DFT results

crystal, space group, system, theory, remark, result
Mg₂MoSe₅, Cmcm, at a pressure of 15 GPa, BEEF-vdW, -, electronic DOS in a window of about ±0.4 eV centered on the Fermi energy 0.492 states/eV per atom
MnLi₂SiTe₄, I-42m, -, PBEsol, -, shear modulus (VRH average) 9.37 GPa; Young's modulus E in the Hill approximation 25.53 GPa; C11 43.52 GPa; C12 32.24 GPa; C13 23.24 GPa; C33 37.69 GPa
Sn₂SiGe₃Se₁₂, P1, -, MACE-MPA-0 (machine-learned potential), -, mean atomic volume 29.6 Å³ per atom
TiNi2Si6, P-3m1, -3% biaxial strain in the (0001) plane, PBEsol, -, mean atomic volume 13.5 Å³ per atom
Sc4SiPS2, Cccm, -, optB88-vdW, -, electronic DOS in a window of about ±0.4 eV centered on the Fermi energy 0.267 states/eV per atom
Gd₂Pd₆In, P-3m1, -1.5% uniaxial strain parallel to [0001], HSE06, doubtful, electronic DOS in a window of about ±0.2 eV centered on the Fermi energy 0.279 states/eV per atom
Ni₅AuIn₂, I4/mmm, -, PBEsol+SOC, -, electronic DOS in a window of about ±0.2 eV centered on the Fermi energy 0.914 states/eV per atom; largest single-site spin moment (m_max) 0.166 Bohr magnetons; largest orbital moment magnitude on any atom 0.017 Bohr magnetons
MgAu₅Zn₂, I4/mmm, -, PET-MAD-S 1.6 (machine-learned potential), -, C44 40.53 GPa; Poisson's ratio from the Hill-averaged bulk and shear moduli 0.409; longitudinal sound velocity vl (polycrystalline) 3.095 km/s; polycrystalline shear wave velocity 1.217 km/s; Debye temperature from elastic wave velocities 160.8 K